Calculated properties

formula  space group  theory  result
NaS$_2$  I$\bar{4}$2d, tetragonal  r2SCAN + SOC  spin splitting of the valence band 0.00 meV; conduction-band spin splitting 2 meV
Bi$_2$K$_2$CsBr$_9$  P321, trigonal  r2SCAN + SOC  spin splitting of the valence band 20 meV; valence-band spin-splitting coefficient α 0.09 eV Å; conduction-band spin splitting 24 meV; conduction band spin splitting parameter α$_c$ 0.45 eV Å
BaGeS$_3$  C2/m, monoclinic  r2SCAN + SOC  spin splitting of the valence band 0.00 meV; valence-band spin-splitting coefficient α 0.00 eV Å; conduction-band spin splitting 0.00 meV; conduction band spin splitting parameter α$_c$ 0.00 eV Å
BaIn2As2  P2/m  r2SCAN + SOC  spin splitting of the valence band 0.00 meV; valence-band spin-splitting coefficient α 0.00 eV Å; conduction-band spin splitting 0.00 meV; conduction band spin splitting parameter α$_c$ 0.00 eV Å
PaCa$_2$Cs$_3$O$_6$  C2/m, monoclinic  r2SCAN + SOC  spin splitting of the valence band 0.00 meV; valence-band spin-splitting coefficient α 0.00 eV Å; conduction-band spin splitting 0.00 meV; conduction band spin splitting parameter α$_c$ 0.00 eV Å
PdHgCs$_2$F$_6$  I4/mmm, tetragonal  r2SCAN + SOC  spin splitting of the valence band 0.00 meV; valence-band spin-splitting coefficient α 0.00 eV Å; conduction-band spin splitting 0.00 meV; conduction band spin splitting parameter α$_c$ 0.00 eV Å
ZnCdLi$_2$P$_2$  R3m, rhombohedral  r2SCAN + SOC  spin splitting of the valence band 0.00 meV; conduction-band spin splitting 0.00 meV
NaSbBr4  C2  r2SCAN + SOC  spin splitting of the valence band 8 meV; conduction-band spin splitting 34 meV
K$_8$As$_2$Se  Immm, orthorhombic  r2SCAN + SOC  spin splitting of the valence band 0.00 meV; valence-band spin-splitting coefficient α 0.00 eV Å; conduction-band spin splitting 0.00 meV; conduction band spin splitting parameter α$_c$ 0.00 eV Å
Ag3Cl2F  I4/mmm  r2SCAN + SOC  spin splitting of the valence band 0.00 meV; valence-band spin-splitting coefficient α 0.00 eV Å; conduction-band spin splitting 0.00 meV; conduction band spin splitting parameter α$_c$ 0.00 eV Å
C$_{12}$H$_{10}$Cl$_2$HgN$_2$  P$\bar{1}$, triclinic  r2SCAN + SOC  spin splitting of the valence band 0.00 meV; valence-band spin-splitting coefficient α 0.00 eV Å; conduction-band spin splitting 0.00 meV; conduction band spin splitting parameter α$_c$ 0.00 eV Å
C14H8N2O2  P21/c  r2SCAN + SOC  spin splitting of the valence band 0.00 meV; valence-band spin-splitting coefficient α 0.00 eV Å; conduction-band spin splitting 0.00 meV; conduction band spin splitting parameter α$_c$ 0.00 eV Å
RbPbI3  Pnma  r2SCAN + SOC  spin splitting of the valence band 0.00 meV; valence-band spin-splitting coefficient α 0.00 eV Å; conduction-band spin splitting 0.00 meV; conduction band spin splitting parameter α$_c$ 0.00 eV Å
LiKCsCl$_3$  Cmcm, orthorhombic  r2SCAN + SOC  spin splitting of the valence band 0.00 meV; valence-band spin-splitting coefficient α 0.00 eV Å; conduction-band spin splitting 0.00 meV; conduction band spin splitting parameter α$_c$ 0.00 eV Å
C$_{20}$H$_{38}$N$_2$O$_8$  P$\bar{1}$, triclinic  r2SCAN + SOC  spin splitting of the valence band 0.00 meV; valence-band spin-splitting coefficient α 0.00 eV Å; conduction-band spin splitting 0.00 meV; conduction band spin splitting parameter α$_c$ 0.00 eV Å
AgPdBF$_6$  P1, triclinic  r2SCAN + SOC  spin splitting of the valence band 170 meV; conduction-band spin splitting 6 meV
GeClF$_3$  P2$_1$, monoclinic  r2SCAN + SOC  spin splitting of the valence band 15 meV; conduction-band spin splitting 0.00 meV
RbCdGeAs2  P-1  r2SCAN + SOC  spin splitting of the valence band 0.00 meV; valence-band spin-splitting coefficient α 0.00 eV Å; conduction-band spin splitting 0.00 meV; conduction band spin splitting parameter α$_c$ 0.00 eV Å
C$_4$H$_{10}$N$_4$S$_2$  P2$_1$/c, monoclinic  r2SCAN + SOC  spin splitting of the valence band 0.00 meV; valence-band spin-splitting coefficient α 0.00 eV Å; conduction-band spin splitting 0.00 meV; conduction band spin splitting parameter α$_c$ 0.00 eV Å
PdAg$_2$Cl$_4$  Cmce, orthorhombic  r2SCAN + SOC  spin splitting of the valence band 0.00 meV; valence-band spin-splitting coefficient α 0.00 eV Å; conduction-band spin splitting 0.00 meV; conduction band spin splitting parameter α$_c$ 0.00 eV Å
BaHI$_3$O$_9$  P2$_1$/c, monoclinic  r2SCAN + SOC  spin splitting of the valence band 0.00 meV; valence-band spin-splitting coefficient α 0.00 eV Å; conduction-band spin splitting 0.00 meV; conduction band spin splitting parameter α$_c$ 0.00 eV Å
In$_5$AgTe$_8$  P$\bar{4}$2m, tetragonal  r2SCAN + SOC  spin splitting of the valence band 0.00 meV; valence-band spin-splitting coefficient α 0.23 eV Å; conduction-band spin splitting 0.00 meV; conduction band spin splitting parameter α$_c$ 0.11 eV Å
C$_{15}$H$_{13}$BrN$_2$  P$\bar{1}$, triclinic  r2SCAN + SOC  spin splitting of the valence band 0.00 meV; valence-band spin-splitting coefficient α 0.00 eV Å; conduction-band spin splitting 0.00 meV; conduction band spin splitting parameter α$_c$ 0.00 eV Å
BaCuSi2As3  Pnma  r2SCAN + SOC  spin splitting of the valence band 0.00 meV; valence-band spin-splitting coefficient α 0.00 eV Å; conduction-band spin splitting 0.00 meV; conduction band spin splitting parameter α$_c$ 0.00 eV Å